Computed values

r²SCAN gives Rh$_5$Fe$_2$Si in P4/mmm, tetragonal a ΔE$_f$ of -0.32 eV atom⁻¹.
r2SCAN+U gives NbCrO$_4$ in C2/m, monoclinic a ΔE$_f$ of -2.71 eV atom⁻¹.